First-principles data

HSE06 predicts that a neutral O interstitial in Ti10Si7 [P-31m] (34-atom cell, Si-rich) (remark: doubtful: it includes the strain energy of another functional's geometry) has an energy of formation of -4.1 eV.
HSE06 predicts that neutral Si_Ge in In2GeSiO7 [#8] (44-atom cell, from the pure elements) has an energy of formation of -3.6 eV.
HSE06 predicts that a neutral H interstitial in NiCu6Zn [P4/mmm] (32-atom cell, from the pure elements) (remark: doubtful: it includes the strain energy of another functional's geometry) has an energy of formation of 0.2 eV.
MACE-MPA-0 (machine-learned potential) gives neutral H_i in YSc4InN6 [#164] (36-atom cell, from the pure elements) an energy of formation of 0.5 eV.
PET-MAD-S 1.6 (machine-learned potential) gives neutral Ti_Hf (site 2 of 3) in Hf5TiC2N4 [#164] (36-atom cell, from the pure elements) an energy of formation of -0.1 eV.
rVV10 predicts that neutral Pt_S (site 2 of 8) in PtTiNb2S8 [#156] (36-atom cell, from the pure elements) has an energy of formation of 2.1 eV.
SevenNet-l3i5+D3(BJ) (machine-learned potential) predicts that a neutral Si-on-Ge antisite (6-fold site) in HfGe3Si2N8 [C2/m] (28-atom cell, from the pure elements) has an energy of formation of -2.4 eV.
r2SCAN predicts that neutral Mg_Sr in Sr2MgGa3Sn4 [#115] (30-atom cell, from the pure elements) (remark: doubtful) has an energy of formation of 2.5 eV.
HSE06 gives a neutral Mg vacancy in Mg2CdZn2Se5 [I-4m2] (30-atom cell, from the pure elements) (remark: doubtful: it includes the strain energy of another functional's geometry) an energy of formation of 5.8 eV.
LDA predicts that neutral V_Sb in filled skutterudite Co4SnSb12 (34-atom cell, from the pure elements) (remark: doubtful) has an energy of formation of -0.8 eV.
rVV10 gives neutral V_Bi (next to 3 Se and 3 Te) in Bi2Sb4Se3Te6 [#156] (45-atom cell, from the pure elements) an energy of formation of 2.3 eV.
r2SCAN gives neutral B_i in RuRh2Al3 [#123] (24-atom cell, from the pure elements) an energy of formation of 2.3 eV.
PBEsol gives neutral N_i in PdAu3Al [#12] (30-atom cell, from the pure elements) an energy of formation of 1.7 eV.
PBEsol gives neutral Na_Ag in Na2AgAsS4 [#82] (32-atom cell, from the pure elements) an energy of formation of -1.8 eV.
OFR2 gives a neutral Se vacancy (next to 2 Ta and 1 W) in TaWSe4 [Pmma] (24-atom cell, from the pure elements) (remark: doubtful: it includes the strain energy of another functional's geometry) an energy of formation of 2.8 eV.
PBEsol gives neutral O_i in Ba2LaTaO6 [#148] (30-atom cell, from the pure elements) an energy of formation of 0.5 eV.
r2SCAN gives a neutral Mg-on-Na antisite in NaMgSO4F [C2/c] (32-atom cell, from the pure elements) an energy of formation of 3.4 eV.
HSE06+D3(BJ) gives a neutral O interstitial in Sn3PtS5Te3 [Cm] (24-atom cell, from the pure elements) (remark: doubtful: it includes the strain energy of another functional's geometry) an energy of formation of -1.1 eV.
optB88-vdW gives neutral Ge_V (site 2 of 3) in TiV3C2Ge2 [#156] (32-atom cell, from the pure elements) (remark: doubtful: it includes the strain energy of another functional's geometry) an energy of formation of 4.9 eV.
r2SCAN predicts that neutral V_Te in a sheet of NbMo2Se4Te2 (27-atom cell, from the pure elements) has an energy of formation of 1.9 eV.
r²SCAN+D3(BJ)-ATM gives neutral V_Rb (6-fold site) in glaserite-type Rb3NaRu2O8 (42-atom cell, from the pure elements) an energy of formation of 4.0 eV.
PBEsol gives neutral v_Ir (site 4 of 4) in V2Ir9Cu [#123] (48-atom cell, from the pure elements) an energy of formation of 2.4 eV.
r2SCAN gives neutral V_Pt (site 2 of 4) in Mg2Pt9Sb [#123] (24-atom cell, from the pure elements) an energy of formation of 1.4 eV.
HSE06 predicts that neutral In_As (next to 4 In) in In3Al2P3As2 [#44] (30-atom cell, from the pure elements) (remark: doubtful: it includes the strain energy of another functional's geometry) has an energy of formation of 2.9 eV.